Simulation summary

We ran detailed balance with unit sticking on optB88-vdW//rev-vdW-DF2 on SiH3CH3 on Si-terminated C54-TiSi2(111) (remark: the same calculation in rev-vdW-DF2 missed its lab check on binding energies) and found that its log10 k_des (s⁻¹) at 200 °C is 11.6, its log10 k_des (s⁻¹) at 300 °C is 12.2 and its log10 k_des (s⁻¹) at 400 °C is 12.6.

We ran LC-ωPBE-D3(BJ)/SMD//B3LYP-D4 on HF-induced Sn–O bond scission in Sn(OH)3-OSi(OH)3 (a cluster representing tin silicate) in water (3 further explicit waters, etchant at 1 mol/L, a path on which the metal first binds the new group) (remark: this method missed its lab check; includes the metal's uptake of water; the metal may hold too few waters; forms with a further bridge, which can be much lower, were left out) and found that its relative Gibbs energy of the pre-reactive complex (25 °C, separated reactants as zero) is -43.8 kJ mol⁻¹, its G(TS1) − ΣG(isolated reactants) at 25 °C (Sn–F bond formation and 2 H transfers) is 4.7 kJ mol⁻¹, its Gibbs free energy of the intermediate (bond intact, new non-water ligand on the metal) relative to the separated reactants at 25 °C is -34.8 kJ mol⁻¹, its ΔG(isolated reactants → transition state 2) for cleavage of the Sn–O bond at 25 °C is -16.9 kJ mol⁻¹ and its G(product complex) − G(separated reactants) at 25 °C is -46.4 kJ mol⁻¹.

We ran r²SCAN+rVV10 on atomic O adsorbed on fluorinated wurtzite ZnO(0001), with 5.6 bridging F per nm² (coverage 0.92 per nm²) (remark: the slab has an unscreened polarization field; a bond of the surface opens) and found that its closest bonding distance of adsorbate O to surface Zn is 1.92 Å and its minimum O_ads–O_surf bond length is 1.50 Å.

We ran r²SCAN+rVV10 on an inhibitor layer of benzenethiol (bound by PhSH → C6H5S* + ½ H2) on bare TiN(100) (1.78 nm² cell, 0.6 molecules per nm²) and found that its surface coverage θ from the molecules' van der Waals radii is 0.23, its diameter of the largest opening between the molecules is 10.6 Å and its average height of each molecule's highest atom above the surface is 3.3 Å.

We ran ωB97M-V/SMD//B3LYP-D4 with no outer waters on the [Sc(HO2)(H2O)5]²⁺ complex in water (distorted pentagonal bipyramidal, singlet, ligand bound by 1 O and 1 OH, protonated at coordinated O; ligand, in any protonation state: peroxide) and found that its HOMO level is -10.592 eV, its LUMO eigenvalue (state may have diffuse character) is 0.354 eV, its implicit-solvent free energy of solvation is -960.2 kJ mol⁻¹ and its μ about the COM is 12.72 D.

When InP:C (F-43m, [C] = 1.2×10²¹ cm⁻³, 6.25% of the P sublattice) (periodic array of neutral dopants, at the undoped r2SCAN+rVV10 lattice, no spin-orbit coupling) is calculated with r²SCAN (remark: not checked against measurements), the no. of itinerant holes per dopant atom is 1.

We ran r²SCAN+rVV10//rev-vdW-DF2 on the reaction Co(acac)3(g) + 2 SiH3N(CH3)2(g) → CoSi2(s) + 2 HN(CH3)2(g) + 2 CH3CCH(g) + 3 CH2CO(g) + 3 CO(g) + 11/2 H2(g) (acac: acetylacetonate) (remark: this method missed its lab check, putting depositions too far uphill) and found that its electronic energy change of the reaction, ΔE is 13.90 eV, its Gibbs reaction energy at 200 °C, all gases at 1 bar each is 3.57 eV, its Gibbs reaction energy at 300 °C, all gases at 1 bar each is 1.71 eV and its Gibbs reaction energy at 400 °C, all gases at 1 bar each is -0.15 eV.

We ran r²SCAN + a Boltzmann size-effect model on MgAlSi [Pnma] (averaged over orientations, single crystal with fully diffuse surfaces) (remark: not checked against measurements; its bulk resistivity comes from a calculation that missed its lab check) and found that its resistivity of a 5 nm wide square wire at 295 K is 63.7 μΩ cm, its resistivity of a 10 nm wide square wire at 295 K is 40.8 μΩ cm, its resistivity of a 20 nm wide square wire at 295 K is 29.1 μΩ cm and its resistivity of a 50 nm wide square wire at 295 K is 22.2 μΩ cm.

We ran RPBE//rev-vdW-DF2 on the elementary reaction chain-C6* → CCCC* + C2* on NiAl(110) (Al/Ni termination) (chain-C6: a chain of bare carbon atoms) (remark: not checked against measurements) and found that its reaction energy for separately adsorbed reactants and products is 0.50 eV.

When ZnCl adsorbed on Rh(111) with an Zn precoverage of 11.9 nm⁻² (1.01 nm² cell) is calculated with rev-vdW-DF2 (remark: the surface itself rearranges), the Bader net charge Q_ads is -0.08 e, the adsorption-induced work function shift Δφ is 0.17 eV and the harmonic ν_max of the adsorbate is 262 cm⁻¹.

We ran r²SCAN with half a core hole on an O atom (neighbours Ga at 1.99 Å (which has 5 O), In at 2.12 Å (6 O), In at 2.19 Å (6 O), In at 2.19 Å (6 O)) in amorphous InGaZnO4 (defect-free, quenched sample 6, 1 eV broadening, energy scale calibrated to ZnO's measured peak) (remark: such values missed their lab check; a learned potential made the glass) and found that its X-ray absorption onset E_onset at the O K edge (0.25 Mb criterion) is 532.25 eV, its centroid energy of the O K-edge absorption spectrum between 528 and 548 eV is 538.90 eV, its X-ray absorption peak energy E_p (O K edge, 1st of 3 peaks) is 534.5 eV, its position of the 2nd of 3 oxygen K-edge absorption peaks is 538.8 eV and its O K-edge XANES peak position (peak 3 of 3) is 540.8 eV.

We ran ωB97M-V/SMD//B3LYP-D4 on oxidative attack of aqueous HO2⁻ on the Ge–H bond of GeH3-H (3 further explicit waters, etchant at 1 mol/L, one-step oxidation) (remark: this method missed its lab check; probably too high, as this functional overestimates saddles with a long O-O bond; ωB97M-V's barriers for Ge and SiGe are far above those from measured etch rates) and found that its activation free energy at 25 °C (largest rise from the reactants or any earlier minimum) is 139.6 kJ mol⁻¹, its log10 of the per-bond transition state theory rate in s⁻¹ at 25 °C in 1 M etchant is -11.7 and its log_10 of the per-bond second-order Eyring rate constant (M⁻¹ s⁻¹) at 25 °C in the dilute limit is -11.7.

When Pmmn Cu3Al(100) with one adsorbed F atom per cell (92 Å² surface cell, with the a axis shorter than b) is calculated with r²SCAN (remark: not checked against measurements), the share of surface-reflected electrons that conserve k∥ is 0.83 and the fraction of electron reflection that is interband is 0.22.

When cobalt trifluoride (CoF3) [R-3c] is calculated with r²SCAN+rVV10//rev-vdW-DF2 (remark: not checked against measurements; open d shells are described poorly without a U), the Gibbs formation energy at 200 °C under 1 bar F2, from solid Co, harmonic phonons is -1.854 eV/atom, the Gibbs formation energy at 300 °C under 1 bar F2, from solid Co, harmonic phonons is -1.789 eV/atom and the Gibbs formation energy at 400 °C under 1 bar F2, from solid Co, harmonic phonons is -1.724 eV/atom.

When the gas-phase dissociative ionization e⁻ + IrCl2(OH) → IrCl(OH) + Cl⁺ + 2 e⁻ is calculated with CCSD(T)//ωB97X-D3(BJ) (remark: not checked against measurements; a ground state's spin is unsure), the 0 K thermochemical limit for the reaction is 15.60 eV.

When a surface O atom (bonded to Si, and to Hf of the adsorbate; 0.2 Å above the adsorbate-free surface's top heavy atom) beside the adsorbed product of the step O-Hf(MeCp)2(OMe)* + H → O-Hf(MeCp)2* + MeOH (earlier: Hf(MeCp)2Me(OMe) binds at O-H and loses Me as CH4) on (101) surface of α-cristobalite SiO2 with a single-silanol density of 4.9 nm⁻² (coverage 0.61 per nm²) is calculated with r²SCAN on r²SCAN+rVV10 geometries (remark: the product may have lower forms), the Bader charge on O in the ground state is -1.50 e and the final-state partial charge on O from Bader analysis, including the charge of the core hole is -0.85 e.

We ran PBE0-D3(BJ)//ωB97X-D3(BJ) on the gas-phase dissociative electron attachment e⁻ + EtSH → CH3CHSH⁻ + H (parent molecule: ethanethiol) (remark: not checked against measurements) and found that its 0 K thermochemical limit for the reaction is 3.39 eV.

When the reaction Mo((CH3)3CN)(N(CH3)2)* → Mo((CH3)3CN)* + N(CH3)2* on Mo(321) is calculated with optB88-vdW//rev-vdW-DF2 (remark: this method puts whole depositions too far uphill; a ligand is bound by another atom than usual), the reaction energy for separately adsorbed reactants and products is -0.42 eV.

We ran transition-state theory on RPBE//r²SCAN+rVV10 on the etch step (*Ge)2(*SiH)GeH + HF(g) → (*Ge)2(*SiH)GeF + H2(g) (HF replacing H) on Si0.5Ge0.5(100)-(2×1), with one H on each dimer atom (1.22 nm² cell) (remark: r2SCAN+rVV10 missed its lab check on barriers; a lower path may exist; one random arrangement of the alloy) and found that its log10 of the rate in s⁻¹ at which a free site reacts over the barrier with the gas at 1 Torr, 25 °C is -19.9, its log10 of the rate in s⁻¹ at which a free site reacts over the barrier with the gas at 1 Torr, 250 °C is -9.8 and its log10 of the rate in s⁻¹ at which a free site reacts over the barrier with the gas at 1 Torr, 600 °C is -4.3.

We ran r²SCAN with HSE06 band edges on Mn on Zr's site in ZrO2 [P42/nmc] (remark: this method missed its lab check) and found that its most positive stable charge is 3 e and its minimum stable charge state is -2 e.

When an Y_Ga center in gallium nitride (GaN) (neutral, 1e20 defects/cm³, averaged over directions) is calculated with HSE06 (partly with r²SCAN force constants) + T-matrix and Boltzmann transport (remark: the same calculation in r2SCAN missed its lab check; from a small supercell, whose images affect the defect strongly), the lattice thermal conductivity κ_L at 200 K is 177 W m⁻¹ K⁻¹, the lattice thermal conductivity κ_L at 400 K is 99.4 W m⁻¹ K⁻¹ and the lattice thermal conductivity κ_L at 600 K is 70.8 W m⁻¹ K⁻¹.

When a Zn atom (bonded to 5 O; 3.64 Å from the defect) at an O vacancy (charge 0; the missing O was bonded to 3 In and 1 Zn; nearest metals In at 2.0 Å, In at 2.4 Å, Zn at 2.6 Å, In at 2.8 Å and Zn at 3.4 Å) in amorphous oxide of In and Zn in the atomic ratio 1:1 is calculated with r²SCAN (remark: such values missed their lab check; a learned potential made the glass), the C_Q(⁶⁷Zn) is 8.5 MHz and the η_Q is 0.15.

We ran LAK on r²SCAN geometries on an O atom (bonded to 1 In, 2 Ga and 1 Zn at 1.89 to 2.29 Å) in amorphous In-Ga-Zn-O (In:Ga:Zn = 1:1:2) (defect-free, quenched sample 1) (remark: such values missed their lab check; a learned potential made the glass) and found that its NQCC C_Q for ¹⁷O is -4.22 MHz.

We ran r²SCAN on an O atom (bonded to 3 In and 1 Ga; 3.51 Å from the defect) at an O vacancy holding one H (charge +1; as H on metal; the missing O was bonded to 1 In, 1 Ga and 2 Zn; nearest metals Ga at 1.8 Å, Zn at 2.0 Å, In at 2.1 Å, Zn at 2.7 Å and Zn at 3.0 Å) in amorphous In-Ga-Zn-O (In:Ga:Zn = 5:1:6) (remark: such values missed their lab check; a learned potential made the glass) and found that its NQCC C_Q for ¹⁷O is -1.98 MHz and its η_Q is 0.76.

We ran r²SCAN+rVV10 on substitutional CH3 on the N site in a freestanding h-BN monolayer (remark: the carrier is lower when delocalised; the same atoms are lower as another defect; one charge is never the lowest in HSE06 (negative U); such values missed their lab check) and found that its (1+/0) defect level above the top of the valence band is -1.10 eV and its vacuum-aligned ε(+1/0) is -7.15 eV.

We ran harmonic transition-state theory on optB88-vdW//rev-vdW-DF2 on the loss of one H atom from adsorbed BH2 to the Cu(111) surface, leaving BH* and H* (remark: the same calculation in rev-vdW-DF2 missed its lab check on barriers) and found that its log10 k_f(200 °C) in s⁻¹ is 7.8, its log10 k_f(300 °C) in s⁻¹ is 8.7, its log10 k_f(400 °C) in s⁻¹ is 9.3 and its log10 k_b (s⁻¹ per site, unit coverages) at 300 °C is 11.0.

We ran LAK on Pt2Sn3 [P63/mmc] (r2SCAN structure) and found that its specific Sharvin conductance, (0001) plane is 0.373 ×10¹⁵ S/m², its specific Sharvin conductance, (10-10) plane is 0.558 ×10¹⁵ S/m², its specific Sharvin conductance, (11-20) plane is 0.569 ×10¹⁵ S/m² and its specific Sharvin conductance, (10-11) plane is 0.544 ×10¹⁵ S/m².

When the gas-phase reaction AlEt2Cl + H2O → AlEt2(OH) + HCl is calculated with r²SCAN-D4//PBE0-D3(BJ) (remark: not checked against measurements), the reaction enthalpy at 298 K is 31.0 kJ mol⁻¹.

When F-containing amorphous HfO2 (restructured, HF uptake of 3.3 molecules nm⁻²) (1.20 nm² cell) is calculated with r²SCAN+rVV10 (remark: a rebuilt layer, which a real surface needn't reach; one patch of a glass that a learned potential made), the mean Bader charge before modification of surface Hf bonded to 3 F of the added atoms is 2.74 e, the average Bader charge on surface Hf atoms with 3 added F, after surface modification is 2.82 e, the bond distance before modification, averaged over the intact back bonds to the F and O neighbors of surface Hf that goes on to bind 3 added F is 2.054 Å and the mean back-bond length after the modification step for surface hafnium bearing 3 added F (intact bonds to fluorine and oxygen only) is 2.098 Å.

When the reaction Al(CH3)2* + WOCl4* → Al(CH3)2Cl* + WOCl3* on W(110) is calculated with harmonic transition-state theory on rev-vdW-DF2 (remark: this method missed its lab check on barriers; the saddle is only one stage's, and another may be higher; the barrier may be too low, as DFT didn't follow the whole path; DFT didn't follow the whole path), the log10 of the forward reaction rate per site in s⁻¹ at unit coverages and 200 °C is 11.7, the log10 of the forward reaction rate per site in s⁻¹ at unit coverages and 300 °C is 11.6, the log10 of the forward reaction rate per site in s⁻¹ at unit coverages and 400 °C is 11.5 and the log10 k_b (s⁻¹ per site, unit coverages) at 300 °C is 4.1.

When gaseous RuO is calculated with PBE0-D3(BJ) (remark: spin-orbit coupling is treated only roughly), the energy of the broken-symmetry triplet relative to the quintet is 54.4 kJ/mol and the energy of the broken-symmetry singlet relative to the quintet is 76.8 kJ/mol.

When an isolated system of one neutral oxygen atom and one neutral silicon atom (lowest electronic state found, relative to the separate atoms) is calculated with scalar-relativistic PBE0 (remark: not checked against measurements), the interatomic potential at 0.8 Å is 69.28 eV, the interatomic potential at 0.9 Å is 36.03 eV, the interatomic potential at 1 Å is 15.72 eV, the interatomic potential at 1.1 Å is 3.935 eV, the interatomic potential at 1.2 Å is -2.620 eV and the interatomic potential at 1.3 Å is -6.019 eV.